First-principles data

| Compound | Space group | System | Method | Result | observed |
|---|---|---|---|---|---|
| monoclinic Ga29Ho15Sb(20-1) | Cm | - | DFT (r2SCAN) | surface energy 1.24 J/m² | - |
| triclinic Zn5Cs12GeSe12(010) | P1 | another cut | r2SCAN+rVV10 | surface energy 0.22 J/m² | - |
| orthorhombic Pd2Sr2Sb | Immm | - | DFT (r2SCAN) | shear modulus 27 GPa; Young's modulus 72 GPa | - |
| tetragonal Pt2GdCa(111) | P4/mmm | - | DFT (r2SCAN) | surface energy 1.05 J/m² | - |
| hexagonal TiLaGe3 | P63/mmc | - | DFT (r2SCAN) | net moment 0.00 μB per atom | - |
| monoclinic Fe2NiAsTe2 | P21/m | - | DFT (r2SCAN) | density 6.02 g/cm³; energy above competing phases 90 meV/atom; cohesive energy 3.66 eV/atom; states at Fermi level 0.43 per eV per atom | - |
| hexagonal barium oxide | P63/mmc | - | hybrid DFT (HSE06) | theoretical band gap 3.68 eV | BaO (rocksalt, Fm-3m): band gap 4.0 eV |
| orthorhombic GaFeCdCaO5 | P212121 | - | DFT (r2SCAN) | density 5.44 g/cm³; energy above competing phases 21 meV/atom; cohesive energy 4.82 eV/atom | - |